Relaxed structures from a DFT study of Bi substituting for Al at the Σ9 (221)[1-10] symmetric tilt grain boundary in fcc Al; one Bi atom per 0.48 nm² of boundary, pulled along its normal at 0 K with the lateral lattice held, 80-site bicrystal 5.6 Å across at its narrowest with boundaries 14 Å apart

They can include metastable forms, forms that only their symmetry keeps from distorting, and reference structures, such as a clean host or a free molecule. Many lattices were held, and may come from another functional. Learned potentials proposed many of the starting structures, and made any amorphous part.

A periodic cell (78 Al and 2 Bi atoms), relaxed in RPBE with the lattice held, which leaves a tensile stress of 7.0 GPa along z:
80
Lattice="5.7459 0 0 2.8729 8.6188 0 0 0 32.1256" pbc="T T T"
Al 6.379 4.017 0.65
Bi 3.507 6.571 0.646
Al 3.503 3.393 0.678
Al 6.38 7.022 1.076
Al 3.508 1.021 2.295
Al 0.635 1.213 2.31
Al 2.078 3.606 3.23
Al 4.939 3.605 3.229
Al 6.383 6.101 3.818
Al 3.508 6.091 3.922
Al 4.943 8.514 4.615
Al 7.825 8.51 4.628
Al 6.385 2.282 5.445
Al 3.512 2.287 5.452
Al 2.069 4.724 6.149
Al 4.955 4.723 6.143
Al 3.516 7.135 6.912
Al 6.383 7.132 6.891
Al 2.077 0.925 7.663
Al 4.948 0.917 7.668
Al 3.515 3.366 8.364
Al 6.386 3.359 8.372
Al 2.075 5.762 9.13
Al 4.952 5.766 9.156
Al 3.521 8.181 9.882
Al 6.381 8.181 9.888
Al 2.078 2.002 10.592
Al 4.951 1.996 10.584
Al 3.51 4.388 11.423
Al 6.394 4.384 11.435
Al 7.828 6.814 12.106
Al 4.954 6.807 12.198
Al 0.637 0.677 12.812
Al 3.526 0.678 12.813
Al 2.082 3.064 13.736
Al 4.955 3.294 13.761
Al 4.96 5.933 14.946
Al 2.086 0.322 15.404
Al 4.962 0.921 15.368
Bi 7.833 6.355 15.432
Al 2.09 3.4 16.776
Al 4.961 3.574 16.761
Al 4.959 7.059 17.747
Al 0.651 1.093 17.881
Al 3.523 1.091 17.883
Al 7.836 7.274 18.54
Al 3.536 4.849 19.08
Al 6.388 4.846 19.079
Al 2.085 2.504 20.042
Al 4.959 2.509 20.062
Al 0.661 0.058 20.757
Al 3.506 0.055 20.751
Al 2.082 6.237 21.388
Al 4.957 6.238 21.378
Al 3.518 3.89 22.289
Al 6.396 3.891 22.28
Al 4.951 1.447 22.951
Al 2.085 1.467 22.981
Al 3.515 7.638 23.648
Al 6.388 7.64 23.663
Al 2.08 5.294 24.527
Al 4.952 5.291 24.513
Al 6.384 2.846 25.192
Al 3.518 2.865 25.226
Al 2.073 0.422 25.897
Al 4.95 0.423 25.887
Al 3.513 6.696 26.788
Al 6.384 6.693 26.794
Al 2.062 4.255 27.418
Al 4.963 4.258 27.425
Al 0.638 1.811 28.133
Al 3.511 1.806 28.117
Al 4.953 8.085 29.09
Al 7.807 8.082 29.088
Al 3.504 5.659 29.635
Al 2.07 3.225 30.296
Al 4.948 3.227 30.296
Al 6.381 5.874 30.414
Al 3.507 0.753 31.403
Al 0.632 0.905 31.378

A periodic cell (78 Al and 2 Bi atoms), relaxed in RPBE with the lattice held, which leaves a tensile stress of 6.3 GPa along z:
80
Lattice="5.7459 0 0 2.8729 8.6188 0 0 0 32.9637" pbc="T T T"
Al 3.525 2.977 0.741
Bi 3.519 8.001 0.697
Al 6.395 4.232 0.767
Al 6.395 7.084 0.756
Al 3.52 0.783 2.739
Al 0.644 0.997 3.102
Al 2.089 3.426 3.348
Al 4.949 3.423 3.332
Al 6.398 5.985 3.432
Al 3.526 5.693 4.395
Al 4.988 8.084 5.022
Al 7.804 8.079 5.031
Al 3.523 1.977 5.649
Al 6.388 1.954 5.804
Al 2.065 4.31 6.511
Al 4.974 4.308 6.522
Al 3.52 6.735 7.205
Al 6.391 6.712 7.213
Al 2.093 0.536 7.895
Al 4.952 0.525 7.925
Al 3.514 2.902 8.69
Al 6.41 2.872 8.774
Al 2.085 5.321 9.382
Al 4.954 5.319 9.404
Al 3.523 7.74 10.086
Al 6.385 7.733 10.094
Al 4.95 1.465 10.964
Al 2.082 1.423 11.063
Al 3.529 3.909 11.554
Al 6.38 3.911 11.582
Al 4.952 6.353 12.32
Al 7.826 6.376 12.257
Al 0.612 0.144 13.317
Al 3.536 0.126 13.327
Al 2.093 2.795 13.814
Al 4.955 3.95 14.116
Al 4.951 6.629 15.252
Bi 2.079 5.398 15.381
Al 4.938 1.591 15.638
Al 2.068 0.757 15.854
Al 4.96 3.743 17.743
Al 2.087 3.699 17.872
Al 4.955 7.257 18.17
Al 0.639 1.242 18.332
Al 3.524 1.24 18.327
Al 7.831 7.563 19.25
Al 3.55 5.2 19.869
Al 6.374 5.198 19.879
Al 2.089 2.707 20.622
Al 4.958 2.706 20.592
Al 0.664 0.333 21.374
Al 3.503 0.326 21.361
Al 4.956 6.54 22.083
Al 7.834 6.532 22.082
Al 3.524 4.108 22.812
Al 6.398 4.114 22.792
Al 4.957 1.692 23.542
Al 2.092 1.72 23.596
Al 3.524 7.916 24.301
Al 6.399 7.907 24.288
Al 2.091 5.499 25.019
Al 4.958 5.503 25.012
Al 6.391 3.094 25.744
Al 3.528 3.117 25.822
Al 2.092 0.693 26.521
Al 4.954 0.696 26.501
Al 3.524 6.893 27.219
Al 6.398 6.879 27.203
Al 2.072 4.488 27.974
Al 4.982 4.495 27.989
Al 6.395 2.105 28.652
Al 3.524 2.131 28.808
Al 4.984 8.22 29.398
Al 7.802 8.22 29.399
Al 3.517 5.851 30.092
Al 6.393 6.114 31.014
Al 2.095 3.546 31.131
Al 4.953 3.544 31.119
Al 0.649 1.11 31.343
Al 3.523 0.877 31.677

A periodic cell (78 Al and 2 Bi atoms), relaxed in RPBE with the lattice held, which leaves a tensile stress of 6.6 GPa along z:
80
Lattice="5.7459 0 0 2.8729 8.6188 0 0 0 33.8017" pbc="T T T"
Al 3.555 3.139 0.177
Al 6.424 4.419 0.312
Al 6.413 7.278 0.73
Bi 3.54 8.443 0.789
Al 2.116 3.415 2.729
Al 4.961 3.422 2.735
Al 3.521 0.661 3.155
Al 6.407 5.95 3.341
Al 0.651 1.083 3.492
Al 3.526 5.21 4.572
Al 4.961 7.737 5.222
Al 7.831 7.74 5.239
Al 3.524 1.58 6.189
Al 0.647 1.611 6.297
Al 2.087 4.012 6.91
Al 4.962 4.009 6.924
Al 3.527 6.479 7.515
Al 6.392 6.456 7.494
Al 2.092 0.235 8.362
Al 4.951 0.227 8.379
Al 3.517 2.637 9.129
Al 6.411 2.611 9.222
Al 2.086 5.078 9.741
Al 4.962 5.074 9.772
Al 3.527 7.465 10.508
Al 6.386 7.462 10.513
Al 4.951 1.219 11.394
Al 2.082 1.178 11.5
Al 3.532 3.707 11.957
Al 6.381 3.713 11.987
Al 2.081 6.176 12.688
Al 4.955 6.168 12.775
Al 3.485 8.579 13.814
Al 6.412 8.57 13.821
Al 2.094 2.609 14.227
Al 4.943 3.803 14.528
Al 4.944 6.493 15.747
Bi 2.07 5.246 15.776
Al 4.928 1.52 16.133
Al 2.055 0.633 16.354
Al 4.941 3.853 18.235
Al 2.068 3.793 18.426
Al 4.935 7.321 18.697
Al 0.621 1.334 18.811
Al 3.501 1.332 18.832
Al 7.819 7.692 19.814
Al 3.533 5.316 20.403
Al 6.358 5.317 20.408
Al 4.944 2.842 21.115
Al 2.074 2.848 21.188
Al 0.65 0.486 21.927
Al 3.49 0.475 21.919
Al 4.945 6.693 22.619
Al 7.819 6.676 22.621
Al 6.381 4.281 23.347
Al 3.513 4.277 23.367
Al 4.944 1.868 24.092
Al 2.08 1.896 24.15
Al 3.511 8.092 24.832
Al 6.384 8.09 24.839
Al 2.077 5.699 25.586
Al 4.948 5.703 25.583
Al 6.382 3.283 26.298
Al 3.518 3.312 26.364
Al 2.08 0.892 27.076
Al 4.95 0.894 27.053
Al 3.516 7.119 27.791
Al 6.39 7.107 27.819
Al 2.062 4.699 28.5
Al 4.977 4.705 28.509
Al 3.521 2.334 29.324
Al 6.391 2.315 29.261
Al 4.976 8.495 30.032
Al 7.804 8.494 30.037
Al 3.519 6.121 30.592
Al 2.106 3.806 31.533
Al 4.972 3.827 31.519
Al 6.408 6.401 31.693
Al 0.645 1.371 32.054
Al 3.518 0.779 32.426

A periodic cell (78 Al and 2 Bi atoms), relaxed in RPBE with the lattice held, which leaves a tensile stress of 7.3 GPa along z:
80
Lattice="5.7459 0 0 2.8729 8.6188 0 0 0 32.5446" pbc="T T T"
Al 6.377 3.814 0.596
Bi 3.502 6.464 0.556
Al 3.499 3.242 0.653
Al 6.375 6.811 1.2
Al 3.509 0.897 2.326
Al 0.635 1.204 2.381
Al 2.082 3.611 3.233
Al 4.931 3.61 3.226
Al 6.38 6.059 3.979
Al 3.507 6.046 4.08
Al 4.939 8.5 4.681
Al 7.824 8.495 4.701
Al 3.512 2.291 5.485
Al 6.381 2.284 5.475
Al 2.066 4.687 6.283
Al 4.953 4.687 6.286
Al 3.512 7.124 7.012
Al 6.382 7.122 6.985
Al 2.074 0.933 7.707
Al 4.945 0.922 7.727
Al 3.511 3.336 8.511
Al 6.384 3.327 8.523
Al 2.072 5.75 9.223
Al 4.949 5.752 9.258
Al 3.522 8.192 9.942
Al 6.373 8.192 9.943
Al 4.947 1.964 10.747
Al 2.075 1.975 10.768
Al 3.507 4.378 11.544
Al 6.392 4.374 11.562
Al 7.824 6.836 12.118
Al 4.95 6.815 12.273
Al 0.626 0.646 13.009
Al 3.528 0.647 13.014
Al 2.077 3.053 13.866
Al 4.948 3.445 13.947
Al 4.956 6.142 15.077
Al 4.958 1.076 15.583
Al 2.081 0.494 15.658
Bi 7.829 6.466 15.761
Al 2.089 3.466 16.881
Al 4.96 3.751 16.901
Al 4.96 7.187 17.979
Al 0.641 1.243 18.149
Al 3.524 1.238 18.149
Al 7.835 7.375 18.779
Al 3.532 4.897 19.234
Al 6.389 4.893 19.239
Al 2.084 2.605 20.368
Al 4.955 2.618 20.401
Al 0.66 0.123 21.017
Al 3.504 0.12 21.015
Al 4.954 6.25 21.546
Al 7.829 6.254 21.584
Al 3.517 3.965 22.679
Al 6.393 3.965 22.663
Al 2.081 1.496 23.273
Al 4.949 1.475 23.254
Al 3.516 7.616 23.861
Al 6.385 7.619 23.866
Al 2.076 5.332 24.941
Al 4.953 5.329 24.937
Al 6.382 2.833 25.53
Al 3.513 2.854 25.551
Al 2.07 0.36 26.134
Al 4.945 0.361 26.121
Al 3.507 6.694 27.226
Al 6.381 6.698 27.265
Al 2.058 4.204 27.786
Al 4.959 4.206 27.788
Al 0.632 1.713 28.427
Al 3.506 1.703 28.401
Al 7.802 8.046 29.58
Al 4.945 8.05 29.578
Al 3.5 5.57 30.033
Al 2.071 3.085 30.643
Al 4.937 3.087 30.644
Al 6.375 5.766 30.855
Al 3.501 0.558 31.917
Al 0.626 0.85 31.913

A periodic cell (78 Al and 2 Bi atoms), relaxed in RPBE with the lattice held, which leaves a tensile stress of 6.1 GPa along z:
80
Lattice="5.7459 0 0 2.8729 8.6188 0 0 0 32.7541" pbc="T T T"
Al 3.519 2.989 0.742
Bi 3.508 7.952 0.697
Al 6.384 4.224 0.765
Al 6.384 7.07 0.753
Al 3.512 0.782 2.702
Al 0.636 0.994 3.066
Al 2.081 3.419 3.333
Al 4.941 3.416 3.325
Al 6.389 5.975 3.421
Al 3.516 5.706 4.343
Al 4.979 8.088 4.986
Al 7.794 8.083 4.993
Al 3.514 1.973 5.616
Al 6.379 1.951 5.763
Al 2.055 4.315 6.449
Al 4.965 4.313 6.459
Al 3.511 6.733 7.158
Al 6.382 6.711 7.166
Al 2.083 0.533 7.853
Al 4.944 0.523 7.88
Al 3.505 2.905 8.627
Al 6.401 2.875 8.711
Al 2.076 5.317 9.325
Al 4.944 5.316 9.346
Al 3.514 7.736 10.035
Al 6.376 7.729 10.042
Al 4.941 1.467 10.893
Al 2.074 1.425 10.994
Al 3.521 3.902 11.494
Al 6.371 3.903 11.523
Al 7.817 6.361 12.191
Al 4.942 6.337 12.254
Al 0.606 0.128 13.23
Al 3.528 0.111 13.24
Al 2.084 2.789 13.746
Al 4.946 3.937 14.061
Al 4.944 6.619 15.172
Bi 2.072 5.42 15.291
Al 4.935 1.55 15.536
Al 2.064 0.748 15.759
Al 4.953 3.736 17.583
Al 2.08 3.671 17.739
Al 4.949 7.249 18.062
Al 0.629 1.229 18.219
Al 3.521 1.227 18.214
Al 7.824 7.537 19.106
Al 3.543 5.178 19.725
Al 6.364 5.176 19.734
Al 2.08 2.692 20.486
Al 4.95 2.694 20.454
Al 0.655 0.315 21.226
Al 3.494 0.308 21.212
Al 4.947 6.525 21.932
Al 7.824 6.516 21.931
Al 6.388 4.101 22.645
Al 3.514 4.096 22.665
Al 2.082 1.706 23.442
Al 4.946 1.679 23.389
Al 3.513 7.904 24.144
Al 6.389 7.895 24.132
Al 2.081 5.489 24.864
Al 4.947 5.493 24.857
Al 6.381 3.084 25.586
Al 3.518 3.107 25.66
Al 4.944 0.686 26.338
Al 2.08 0.683 26.356
Al 6.387 6.87 27.04
Al 3.513 6.883 27.056
Al 2.061 4.481 27.813
Al 4.971 4.489 27.828
Al 6.385 2.096 28.483
Al 3.513 2.119 28.629
Al 4.974 8.214 29.226
Al 7.791 8.215 29.226
Al 3.505 5.851 29.925
Al 6.381 6.094 30.811
Al 2.085 3.53 30.935
Al 4.942 3.529 30.921
Al 0.638 1.1 31.168
Al 3.512 0.864 31.506

A periodic cell (80 Al atoms), relaxed in r2SCAN with the lattice held, which leaves a tensile stress of 0.1 GPa along z:
80
Lattice="5.6408 0 0 2.8204 8.4612 0 0 0 27.4244" pbc="T T T"
Al 4.229 5.19 0.602
Al 7.048 5.191 0.603
Al 2.818 7.469 1.233
Al 5.638 7.47 1.236
Al 1.408 1.437 1.792
Al 4.229 1.436 1.793
Al 2.818 3.738 2.517
Al 5.639 3.738 2.517
Al 4.226 6.097 3.248
Al 7.047 6.098 3.248
Al 2.817 0.013 3.844
Al 5.638 0.013 3.842
Al 1.407 2.34 4.524
Al 4.228 2.34 4.524
Al 2.817 4.682 5.2
Al 5.638 4.683 5.2
Al 4.227 7.057 5.861
Al 7.048 7.057 5.861
Al 2.819 0.941 6.52
Al 5.639 0.941 6.52
Al 1.407 3.286 7.195
Al 4.227 3.286 7.195
Al 2.818 5.632 7.855
Al 5.639 5.633 7.854
Al 4.228 8.006 8.516
Al 7.049 8.006 8.516
Al 2.819 1.886 9.192
Al 5.639 1.886 9.192
Al 1.408 4.214 9.87
Al 4.229 4.215 9.87
Al 2.82 6.592 10.467
Al 5.64 6.592 10.467
Al 1.408 0.488 11.202
Al 4.228 0.489 11.202
Al 2.817 2.791 11.92
Al 5.638 2.791 11.921
Al 4.229 5.218 12.477
Al 7.049 5.218 12.478
Al 2.819 7.494 13.116
Al 5.639 7.495 13.116
Al 1.407 3.269 14.313
Al 4.227 3.269 14.313
Al 2.817 0.991 14.947
Al 5.637 0.991 14.944
Al 4.228 7.027 15.51
Al 7.048 7.027 15.509
Al 2.818 4.724 16.227
Al 5.638 4.723 16.227
Al 1.408 2.364 16.959
Al 4.229 2.364 16.959
Al 2.817 8.45 17.556
Al 5.638 8.449 17.557
Al 4.229 6.12 18.237
Al 7.049 6.12 18.237
Al 2.818 3.779 18.911
Al 5.639 3.779 18.911
Al 1.408 1.405 19.573
Al 4.229 1.405 19.573
Al 2.817 7.52 20.232
Al 5.637 7.52 20.233
Al 4.229 5.174 20.907
Al 7.049 5.174 20.907
Al 2.817 2.828 21.567
Al 5.638 2.829 21.567
Al 1.407 0.454 22.228
Al 4.228 0.455 22.228
Al 2.817 6.573 22.903
Al 5.638 6.573 22.903
Al 4.228 4.246 23.585
Al 7.049 4.246 23.586
Al 2.816 1.869 24.18
Al 5.637 1.869 24.18
Al 4.228 7.97 24.91
Al 7.049 7.971 24.91
Al 2.819 5.67 25.636
Al 5.639 5.669 25.634
Al 1.408 3.239 26.195
Al 4.228 3.239 26.193
Al 2.818 0.96 26.825
Al 5.638 0.961 26.825

A periodic cell (80 Al atoms), relaxed in r2SCAN with the lattice held, which leaves a tensile stress of 3.4 GPa along z:
80
Lattice="5.6408 0 0 2.8204 8.4612 0 0 0 28.2472" pbc="T T T"
Al 4.227 5.158 0.617
Al 7.048 5.158 0.617
Al 2.817 7.454 1.318
Al 5.638 7.453 1.315
Al 1.408 1.421 1.86
Al 4.228 1.421 1.86
Al 2.818 3.729 2.617
Al 5.638 3.73 2.616
Al 4.227 6.081 3.362
Al 7.047 6.081 3.362
Al 2.818 0.003 3.971
Al 5.639 0.003 3.972
Al 1.407 2.336 4.675
Al 4.228 2.336 4.675
Al 2.817 4.676 5.371
Al 5.638 4.676 5.371
Al 4.227 7.049 6.037
Al 7.048 7.049 6.037
Al 2.818 0.935 6.715
Al 5.639 0.935 6.715
Al 1.406 3.283 7.41
Al 4.227 3.283 7.41
Al 2.818 5.63 8.087
Al 5.638 5.629 8.087
Al 4.228 8.003 8.753
Al 7.048 8.003 8.753
Al 2.817 1.882 9.45
Al 5.638 1.882 9.45
Al 1.407 4.215 10.153
Al 4.227 4.215 10.153
Al 2.818 6.599 10.762
Al 5.639 6.599 10.762
Al 1.408 0.489 11.508
Al 4.228 0.489 11.508
Al 2.818 2.797 12.266
Al 5.639 2.797 12.266
Al 4.228 5.227 12.805
Al 7.048 5.228 12.807
Al 2.818 7.523 13.508
Al 5.638 7.522 13.508
Al 1.411 3.298 14.742
Al 4.231 3.298 14.742
Al 2.821 1.002 15.436
Al 5.641 1.002 15.438
Al 4.231 7.034 15.986
Al 7.051 7.034 15.983
Al 2.821 4.725 16.741
Al 5.641 4.725 16.741
Al 1.412 2.373 17.485
Al 4.232 2.373 17.485
Al 2.82 8.451 18.095
Al 5.64 8.451 18.093
Al 4.231 6.117 18.799
Al 7.051 6.117 18.799
Al 2.821 3.777 19.495
Al 5.641 3.776 19.494
Al 1.411 1.403 20.16
Al 4.231 1.403 20.16
Al 2.819 7.518 20.838
Al 5.64 7.518 20.838
Al 4.231 5.169 21.533
Al 7.052 5.169 21.533
Al 2.82 2.823 22.211
Al 5.64 2.822 22.211
Al 1.41 0.449 22.877
Al 4.23 0.449 22.877
Al 2.82 6.57 23.573
Al 5.641 6.57 23.573
Al 4.232 4.236 24.276
Al 7.051 4.236 24.277
Al 2.82 1.852 24.886
Al 5.64 1.852 24.885
Al 4.23 7.962 25.632
Al 7.051 7.961 25.631
Al 2.82 5.652 26.387
Al 5.64 5.654 26.389
Al 1.41 3.224 26.932
Al 4.231 3.224 26.931
Al 2.821 0.928 27.631
Al 5.642 0.928 27.631

A periodic cell (80 Al atoms), relaxed in r2SCAN with the lattice held, which leaves a tensile stress of 5.8 GPa along z:
80
Lattice="5.6408 0 0 2.8204 8.4612 0 0 0 29.0699" pbc="T T T"
Al 4.233 5.133 0.623
Al 7.054 5.132 0.623
Al 2.823 7.436 1.399
Al 5.644 7.435 1.399
Al 1.413 1.402 1.934
Al 4.233 1.402 1.934
Al 2.823 3.725 2.7
Al 5.643 3.725 2.7
Al 4.232 6.068 3.48
Al 7.053 6.068 3.48
Al 2.823 8.46 4.098
Al 5.643 8.46 4.098
Al 1.412 2.342 4.818
Al 4.232 2.342 4.818
Al 2.822 4.678 5.542
Al 5.642 4.678 5.542
Al 4.231 7.053 6.215
Al 7.051 7.053 6.216
Al 2.822 0.942 6.904
Al 5.642 0.943 6.904
Al 1.409 3.287 7.629
Al 4.23 3.287 7.629
Al 2.82 5.638 8.318
Al 5.641 5.638 8.318
Al 4.23 8.013 8.991
Al 7.05 8.013 8.991
Al 2.819 1.888 9.715
Al 5.64 1.888 9.716
Al 4.228 4.231 10.435
Al 7.049 4.231 10.435
Al 2.82 6.622 11.053
Al 5.64 6.622 11.054
Al 1.409 0.504 11.833
Al 4.23 0.504 11.833
Al 2.819 2.827 12.599
Al 5.64 2.827 12.598
Al 4.23 5.254 13.136
Al 7.05 5.254 13.135
Al 2.82 7.557 13.909
Al 5.64 7.557 13.909
Al 1.408 3.326 15.159
Al 4.229 3.326 15.159
Al 2.818 1.023 15.933
Al 5.639 1.022 15.934
Al 4.229 7.056 16.469
Al 7.049 7.056 16.469
Al 2.818 4.733 17.235
Al 5.639 4.733 17.236
Al 1.409 2.39 18.015
Al 4.229 2.39 18.015
Al 5.638 8.46 18.633
Al 8.459 8.459 18.632
Al 4.229 6.116 19.353
Al 7.049 6.116 19.353
Al 2.819 3.78 20.077
Al 5.64 3.78 20.077
Al 1.41 1.405 20.75
Al 4.23 1.405 20.75
Al 2.819 7.515 21.439
Al 5.639 7.515 21.439
Al 4.231 5.17 22.164
Al 7.052 5.171 22.165
Al 2.82 2.819 22.853
Al 5.641 2.82 22.853
Al 1.411 0.445 23.526
Al 4.231 0.445 23.526
Al 2.822 6.571 24.25
Al 5.642 6.571 24.25
Al 1.412 4.227 24.97
Al 4.233 4.227 24.97
Al 2.821 1.836 25.589
Al 5.642 1.836 25.588
Al 4.232 7.954 26.368
Al 7.053 7.954 26.368
Al 2.822 5.631 27.134
Al 5.643 5.631 27.133
Al 1.412 3.204 27.67
Al 4.232 3.204 27.67
Al 2.822 0.901 28.445
Al 5.642 0.901 28.445

A periodic cell (80 Al atoms), relaxed in r2SCAN with the lattice held, which leaves a tensile stress of 7.7 GPa along z:
80
Lattice="5.6408 0 0 2.8204 8.4612 0 0 0 29.8926" pbc="T T T"
Al 4.233 5.089 0.616
Al 7.053 5.089 0.62
Al 2.823 7.389 1.487
Al 5.643 7.389 1.488
Al 1.411 1.356 2.017
Al 4.232 1.356 2.017
Al 2.823 3.702 2.761
Al 5.642 3.702 2.763
Al 4.232 6.028 3.608
Al 7.053 6.028 3.608
Al 2.823 8.434 4.223
Al 5.643 8.434 4.223
Al 1.412 2.332 4.948
Al 4.232 2.332 4.948
Al 2.822 4.661 5.722
Al 5.642 4.661 5.72
Al 4.232 7.045 6.392
Al 7.052 7.045 6.392
Al 2.822 0.945 7.085
Al 5.643 0.945 7.084
Al 1.411 3.283 7.858
Al 4.232 3.283 7.859
Al 2.822 5.645 8.552
Al 5.642 5.645 8.552
Al 4.232 8.029 9.222
Al 7.052 8.029 9.223
Al 2.821 1.896 9.996
Al 5.642 1.896 9.996
Al 4.232 4.256 10.72
Al 7.052 4.256 10.72
Al 2.822 6.662 11.337
Al 5.642 6.662 11.335
Al 1.411 0.526 12.182
Al 4.231 0.526 12.181
Al 2.822 2.872 12.927
Al 5.642 2.872 12.927
Al 4.232 5.3 13.455
Al 7.052 5.3 13.455
Al 2.822 7.599 14.325
Al 5.642 7.599 14.326
Al 1.411 3.369 15.564
Al 4.231 3.368 15.564
Al 2.821 1.069 16.433
Al 5.642 1.069 16.434
Al 4.232 7.103 16.964
Al 7.052 7.102 16.961
Al 2.821 4.757 17.707
Al 5.641 4.757 17.709
Al 1.411 2.431 18.554
Al 4.231 2.431 18.554
Al 2.822 0.025 19.169
Al 5.642 0.025 19.169
Al 4.232 6.126 19.894
Al 7.052 6.126 19.894
Al 2.822 3.798 20.667
Al 5.642 3.798 20.667
Al 1.412 1.414 21.339
Al 4.232 1.414 21.338
Al 2.821 7.514 22.031
Al 5.642 7.513 22.03
Al 4.233 5.175 22.805
Al 7.053 5.175 22.806
Al 2.822 2.814 23.498
Al 5.642 2.814 23.498
Al 1.412 0.43 24.169
Al 4.233 0.43 24.169
Al 2.822 6.563 24.942
Al 5.643 6.563 24.942
Al 1.413 4.203 25.666
Al 4.233 4.203 25.667
Al 2.823 1.797 26.282
Al 5.643 1.797 26.282
Al 4.233 7.933 27.128
Al 7.054 7.932 27.127
Al 2.822 5.587 27.873
Al 5.642 5.587 27.874
Al 1.413 3.159 28.402
Al 4.234 3.158 28.402
Al 2.823 0.859 29.272
Al 5.644 0.86 29.273

A periodic cell (80 Al atoms), relaxed in r2SCAN with the lattice held, which leaves a tensile stress of 8.3 GPa along z:
80
Lattice="5.6408 0 0 2.8204 8.4612 0 0 0 30.7154" pbc="T T T"
Al 4.237 4.996 0.496
Al 7.057 4.996 0.496
Al 2.828 7.203 1.652
Al 5.649 7.202 1.653
Al 1.417 1.207 2.106
Al 4.237 1.207 2.102
Al 2.828 3.639 2.67
Al 5.648 3.639 2.67
Al 4.238 5.864 3.83
Al 7.058 5.864 3.83
Al 2.828 8.342 4.353
Al 5.648 8.343 4.353
Al 1.417 2.333 4.94
Al 4.237 2.333 4.942
Al 2.827 4.571 6.02
Al 5.648 4.571 6.02
Al 4.236 7.019 6.568
Al 7.057 7.018 6.569
Al 2.826 0.989 7.142
Al 5.647 0.989 7.142
Al 1.415 3.239 8.208
Al 4.236 3.238 8.206
Al 2.826 5.67 8.78
Al 5.646 5.67 8.781
Al 4.235 8.118 9.328
Al 7.056 8.118 9.327
Al 2.825 1.895 10.408
Al 5.645 1.895 10.409
Al 4.235 4.347 10.998
Al 7.055 4.347 10.997
Al 2.824 6.826 11.518
Al 5.645 6.827 11.518
Al 1.414 0.59 12.68
Al 4.234 0.589 12.682
Al 2.825 3.022 13.249
Al 5.645 3.023 13.246
Al 4.234 5.489 13.695
Al 7.054 5.489 13.695
Al 2.824 7.694 14.855
Al 5.644 7.694 14.854
Al 1.414 3.464 15.855
Al 4.234 3.464 15.856
Al 2.823 1.256 17.011
Al 5.643 1.256 17.012
Al 4.234 7.251 17.463
Al 7.055 7.251 17.463
Al 2.823 4.818 18.031
Al 5.643 4.819 18.031
Al 1.412 2.593 19.189
Al 4.233 2.593 19.189
Al 2.823 0.115 19.712
Al 5.644 0.115 19.712
Al 4.234 6.125 20.301
Al 7.054 6.125 20.303
Al 2.824 3.886 21.378
Al 5.644 3.886 21.378
Al 1.414 1.439 21.928
Al 4.234 1.439 21.929
Al 2.824 7.469 22.504
Al 5.644 7.469 22.503
Al 4.235 5.218 23.564
Al 7.055 5.218 23.564
Al 2.824 2.787 24.139
Al 5.645 2.787 24.139
Al 1.414 0.34 24.69
Al 4.235 0.34 24.691
Al 2.825 6.562 25.764
Al 5.645 6.563 25.765
Al 1.415 4.112 26.355
Al 4.236 4.112 26.354
Al 2.825 1.635 26.879
Al 5.646 1.635 26.881
Al 4.236 7.87 28.036
Al 7.055 7.87 28.034
Al 2.825 5.438 28.601
Al 5.645 5.437 28.602
Al 1.417 2.973 29.057
Al 4.236 2.973 29.055
Al 2.825 0.764 30.211
Al 5.646 0.764 30.208

A periodic cell (80 Al atoms), relaxed in r2SCAN with the lattice held, which leaves a tensile stress of 8.5 GPa along z:
80
Lattice="5.6408 0 0 2.8204 8.4612 0 0 0 31.5381" pbc="T T T"
Al 4.232 4.828 0.384
Al 7.053 4.827 0.384
Al 2.822 6.849 1.883
Al 5.642 6.848 1.885
Al 1.412 0.927 2.155
Al 4.232 0.927 2.154
Al 2.821 3.47 2.537
Al 5.642 3.47 2.537
Al 4.23 5.547 4.117
Al 7.051 5.546 4.117
Al 2.822 8.172 4.47
Al 5.643 8.171 4.471
Al 1.411 2.315 4.842
Al 4.232 2.313 4.842
Al 2.822 4.375 6.399
Al 5.642 4.375 6.398
Al 4.233 6.965 6.737
Al 7.053 6.964 6.736
Al 2.823 1.085 7.107
Al 5.643 1.085 7.107
Al 1.413 3.147 8.651
Al 4.233 3.148 8.651
Al 2.823 5.729 9.024
Al 5.644 5.728 9.023
Al 4.235 8.319 9.361
Al 7.055 8.318 9.361
Al 2.825 1.919 10.916
Al 5.646 1.918 10.916
Al 4.233 4.52 11.288
Al 7.054 4.521 11.289
Al 2.826 7.146 11.643
Al 5.647 7.145 11.642
Al 1.416 0.76 13.22
Al 4.236 0.76 13.22
Al 2.826 3.303 13.605
Al 5.646 3.303 13.604
Al 4.236 5.842 13.876
Al 7.056 5.841 13.877
Al 2.826 7.865 15.373
Al 5.646 7.865 15.374
Al 1.416 3.632 16.154
Al 4.237 3.632 16.154
Al 2.826 1.607 17.649
Al 5.647 1.608 17.65
Al 4.236 7.53 17.923
Al 7.056 7.529 17.923
Al 2.827 4.988 18.308
Al 5.647 4.988 18.307
Al 1.416 2.91 19.883
Al 4.237 2.909 19.884
Al 2.824 0.287 20.237
Al 5.644 0.287 20.239
Al 4.236 6.146 20.611
Al 7.056 6.146 20.612
Al 2.825 4.084 22.165
Al 5.646 4.083 22.165
Al 1.414 1.495 22.503
Al 4.235 1.494 22.504
Al 2.824 7.374 22.876
Al 5.645 7.375 22.875
Al 4.234 5.311 24.419
Al 7.055 5.312 24.419
Al 2.824 2.731 24.79
Al 5.645 2.731 24.79
Al 1.412 0.141 25.128
Al 4.232 0.141 25.129
Al 2.822 6.541 26.684
Al 5.643 6.54 26.685
Al 1.415 3.938 27.056
Al 4.235 3.938 27.057
Al 2.822 1.313 27.409
Al 5.642 1.313 27.409
Al 4.232 7.697 28.989
Al 7.052 7.698 28.989
Al 2.824 5.154 29.373
Al 5.644 5.154 29.374
Al 1.412 2.614 29.642
Al 4.233 2.613 29.642
Al 2.822 0.593 31.143
Al 5.642 0.592 31.143
